Computed values

* BaSrAg2P2 (space group P-3m1, #164), Te_P center, site fraction 1/8: rVV10 (remark: doubtful: it includes the strain energy of another functional's geometry) substitutional energy 0.10 eV
* Al2PAs (space group P3m1), Sn substituting for Al (site 5 of 8), 1 in 32: PBEsol (remark: doubtful: the moment doesn't fit the electron count, so bands are partly filled on this k-mesh) total magnetization of the cell 0.556 μ_B, highest spin moment of any atom 0.071 μ_B
* Ba2P7Br (space group P2_1/m, #11), I_Br center, site fraction 1/4: DD-r2SCANH computed max. energy gap near EF 2.679 eV, computed ε(lowest unoccupied) − ε(highest occupied) 2.679 eV
* HgZn2S2Se (space group P3m1), neutral Zn-on-Hg antisite (next to 1 S and 3 Se), 36-atom cell, from the pure elements: PET-MAD-S 1.6 (machine-learned potential) formation enthalpy -1.61 eV
* B2 RhAl (space group Pm-3m), Bi substituting for Al, 1 in 16: optB88-vdW electronic density of states near the Fermi level (within about 0.4 eV) 0.497 states/eV per atom
* L12 TiPt3, Sc_Pt center, site fraction 1/24: r2SCAN electronic density of states near the Fermi level (within about 0.4 eV) 0.689 states/eV per atom
* YLuSc2O6 (space group R3, #146): r2SCAN a 5.523 Å, c-axis lattice parameter 14.41 Å
* CoPt2Ni3 (space group P3m1, #156), (11-20) slab, 6.6 Å thick film: HSE06 electronic density of states near the Fermi level (within about 0.2 eV) 0.198 states/eV per atom, spin polarisation in the vicinity of the Fermi level 24.01 %, highest spin moment of any atom 2.267 μ_B
* Ti3Cu2Ga (space group P4/mmm, #123): r2SCAN+SOC electronic density of states near the Fermi level (within about 0.4 eV) 0.978 states/eV per atom
* Sc2C (space group R-3m): PBEsol electronic density of states near the Fermi level (within about 0.2 eV) 0.842 states/eV per atom, mean Fermi velocity ⟨vF⟩ 1.857 10⁵ m/s
* B1 MgO, Ga_Mg center, x_Ga = 6.25%: DD-r2SCANH computed max. energy gap near EF 4.665 eV, computed ε(lowest unoccupied) − ε(highest occupied) 2.003 eV; vs experiment: undoped MgO (rock salt, Fm-3m): band gap 7.7 eV
* Hf2Ni4ZnIn (space group P-3m1, #164): HSE06 computed Eg 0.00 eV